MnGa2SeS3 in P1, at 300 K by r2SCAN meta-GGA -> κ_L along a in a single 100 nm grain 3.6 W/m·K, κ_L along b in a single 100 nm grain 3.8 W/m·K, phonon thermal conductivity in the c direction inside one 100 nm grain 4.9 W/m·K
LaNiCu₄ in P-6m2 by r2SCAN meta-GGA -> intrinsic resistivity at 300 K 22.0 uOhm cm
La₃Ga₅SiO₁₄ in P3 by r2SCAN meta-GGA -> refractive index n_⊥ for polarisation normal to c 1.924, n (E ∥ c) 1.932 [measured: La3Ga5SiO14 (P321): refractive index = 1.9 (single crystal, in the basal plane, typical value); La3Ga5SiO14 (langasite, P321): refractive index = 1.921 (single crystal, at 589 nm, along c, 298 K)]
CsAs₃O₈ in C2/c, electrons as charge carriers by r²SCAN + SOC -> maximum S²σ/τ at 300 K 2.9 ×10¹⁰ W/(m K² s), maximum S²σ/τ at 600 K 7.9 ×10¹⁰ W/(m K² s), maximum S²σ/τ at 900 K 14 ×10¹⁰ W/(m K² s)
Ga₄AlSb₅ in R3m by HSE06 + SOC -> undoped Seebeck coefficient at 600 K in the density-of-states scattering model -618 uV/K, undoped Seebeck coefficient at 900 K in the density-of-states scattering model -394 uV/K
geikielite (MgTiO3) in R-3 by r2SCAN meta-GGA -> electron–LO-phonon coupling constant α_e 5.30, average ħω_LO 88 meV
ZnIn₂Se₃S in P1, at T = 600 K by r²SCAN+rVV10 -> cubic anharmonic force as a percentage of the harmonic force at classical thermal displacements 28, four-phonon scattering as a percentage of all scattering of heat-carrying phonons 17, percentage contribution of tunneling to thermal conductivity 4
Co₃(BO₃)₂ kotoite, at T = 600 K by r²SCAN+U -> κ_L 3.5 W/m·K, lattice thermal conductivity κ_l in the absence of isotopic disorder 3.6 W/m·K, lattice contribution to the thermal conductivity with 100 nm grains 2.9 W/m·K, phonon thermal diffusivity 0.93 mm²/s, constant-volume heat capacity 3.76 MJ/(m³ K), heat-capacity-weighted anharmonic linewidth (% of frequency) 4.2